[DFT (r2SCAN)] orthorhombic ScInN2 in Amm2, No. 38: volume = 12 Å³/atom
[DFT-PBEsol] monoclinic Ba2CaPbS4 in P2/m, No. 10: calculated band gap = 1.8 eV